{"formula": "trigonal F6 In1 Na1 Si1", "sg": "P312, no. 149", "xc": "r²SCAN0+SOC", "calculated band gap [eV]": 6.15}